First-principles data

formula  symmetry  method  largest longitudinal e [C/m²]  largest longitudinal d [pC/N]  largest shear d [pC/N]  size of hydrostatic d [pC/N]  largest longitudinal g [mV m/N]  largest thickness coupling k2 [%]
Ga2MgSiAs4  I-42m  r²SCAN  0.07  0.7  1.2  0.0  6.0  0.0
BiGa3B4O12  R32  r²SCAN  0.41  3.1  7.1  0.0  27.4  0.4